First-principles data

At the r2SCAN+rVV10 level, the (010) facet of Zr₃Bi₂Sb [Cmcm, No. 63] shows an E_vac − EF of 4.42 eV. At the r²SCAN level, the (10-13) surface of TbZrB4 [P6/mmm] shows an E_vac − EF of 3.06 eV. At the r²SCAN level, the (001) surface of V5AlC2 [Immm] shows an E_vac − EF of 4.46 eV. At the r²SCAN level, the (103) facet of Sc₂RhGa [P4/mmm, No. 123] shows an E_vac − EF of 3.72 eV. At the r2SCAN+rVV10 level, the (112) facet of NdSb₂ [Cmce, No. 64] shows an E_vac − EF of 4.20 eV. According to r²SCAN, the (110) surface of Sr2CuN2 [I4/mmm] has an E_vac − EF of 2.94 eV. According to GGA-PBEsol, the (101̄0) facet of V₂AlN [P6₃/mmc, No. 194] has an E_vac − EF of 4.06 eV. At the r²SCAN level, the (116) facet of Li₃ZnAl₂ [I4₁/amd, No. 141] shows an E_vac − EF of 4.04 eV. At the r²SCAN level, the (011̄1) facet of RuIr₂ [P3̄m1, No. 164] shows an E_vac − EF of 5.36 eV. At the r²SCAN level, the (0001) facet of Ta₃C₂ [P3̄m1, No. 164] shows an E_vac − EF of 4.91 eV. At the r²SCAN level, the (100) surface of Fe5Co6Si [Immm] shows an E_vac − EF of 4.89 eV. At the r²SCAN level, the (210) surface of SrPdPb [Pnma] shows an E_vac − EF of 3.17 eV. At the r²SCAN level, the (131) facet of Fe₂Pt₃Al [Cmmm, No. 65] shows an E_vac − EF of 4.67 eV. According to r²SCAN, the (101̄0) facet of Zr₂TlN MAX phase has an E_vac − EF of 3.63 eV. At the r²SCAN level, the (112̄0) facet of Y₃Cu₂Al₇ [R3̄m, No. 166] shows an E_vac − EF of 4.06 eV. According to r²SCAN, the (0001) facet of Ti₅ZnGa₃ [P6₃/mcm, No. 193] has an E_vac − EF of 3.59 eV. According to r²SCAN, the (110) surface of TaTc [Pm-3m] has an E_vac − EF of 4.68 eV. At the r²SCAN level, the (01-11) surface of Pt2Au [P-3m1] shows an E_vac − EF of 5.58 eV. At the r²SCAN level, the (213̄0) facet of YRu₃B₂ [P6/mmm, No. 191] shows an E_vac − EF of 3.61 eV. At the r²SCAN level, the (101) facet of HfRhSi [Pnma, No. 62] shows an E_vac − EF of 3.78 eV. At the r²SCAN level, the (101̄2) facet of TiP-type HfAs [P6₃/mmc, No. 194] shows an E_vac − EF of 3.54 eV. According to GGA-PBEsol, the (110) facet of Sc₂Ir₆B [Fm3̄m, No. 225] has an E_vac − EF of 4.63 eV. At the r²SCAN level, the (111) facet of Ti₃PdAl₄ [P4/mmm, No. 123] shows an E_vac − EF of 4.27 eV. According to r²SCAN, the (110) facet of ScZr₂N₃ [I4/mmm, No. 139] has an E_vac − EF of 2.02 eV. According to r2SCAN+rVV10, the (302) facet of Hf₂ZrN₄ [Pnma, No. 62] has an E_vac − EF of 4.22 eV. According to r²SCAN, the (215) surface of Tb5AgTl4 [P4/mmm] has an E_vac − EF of 3.32 eV. According to r²SCAN, the (201) facet of Mg₂Ag₅ [C2/c, No. 15] has an E_vac − EF of 4.29 eV. At the r2SCAN+rVV10 level, the (110) facet of Ba₂W₂N₅ [C2/m, No. 12] shows an E_vac − EF of 1.45 eV. According to r²SCAN, the (310) facet of Y₅AlTe₄ [I4/m, No. 87] has an E_vac − EF of 3.28 eV. At the r²SCAN level, the (211) facet of Nb₄V₂Si₅ [Ibam, No. 72] shows an E_vac − EF of 4.04 eV. According to r2SCAN+rVV10, the (201) facet of LaSnO [P4/nmm, No. 129] has an E_vac − EF of 2.70 eV. At the r²SCAN level, the (210) facet of Cu₄Au₃Al₂ [P1̄, No. 2] shows an E_vac − EF of 4.93 eV.